First-principles data

Compound, Symmetry, System, Theory, Remark, Calculated lowest direct bandgap [eV]
SnGeSTe, R3m, +0.8% biaxial strain in the (0001) plane, GW (G₀W₀@HSE06), doubtful: the gap is so narrow that the bands may be crossed or inverted, 0.137